First-principles data

According to rev-vdW-DF2, LuAt3 in Cmcm (remark: doubtful: it includes the strain energy of another functional's geometry) has a ΔHf of -1.24 eV per atom. According to rev-vdW-DF2, Hf3C2N in P-3m1 (remark: doubtful: it includes the strain energy of another functional's geometry) has a ΔHf of -1.49 eV per atom. According to r2SCAN+rVV10, NbSe2Cl2 in C2/m (remark: doubtful: it includes the strain energy of another functional's geometry) has a ΔHf of -1.15 eV per atom. At the SevenNet-l3i5 (machine-learned potential) level, FeIr3 in I4/mmm shows a ΔHf of -0.02 eV per atom. At the DFT-r2SCAN level, W2IrPt in Pmmm shows a ΔHf of -0.25 eV per atom. According to DFT-PBEsol, SrAu2CuGe in Imm2 has a ΔHf of -0.40 eV per atom. At the DFT-HSE06 level, Hg4S3Se in Pmm2 shows a ΔHf of -0.26 eV per atom. At the SCAN level, Mg4Te7O in R3 (remark: doubtful: it includes the strain energy of another functional's geometry) shows a ΔHf of -0.78 eV per atom. According to DFT-PBEsol, RbSnAs in P3m1 has a ΔHf of -0.37 eV per atom. At the AM05 level, SnCd3Te4 in I-42m (remark: doubtful: it includes the strain energy of another functional's geometry) shows a ΔHf of -0.28 eV per atom. According to DFT-PBEsol, KBaSb in F-43m has a ΔHf of -0.76 eV per atom. At the DFT-r2SCAN level, RhNiZn2 in Fm-3m shows a ΔHf of -0.37 eV per atom.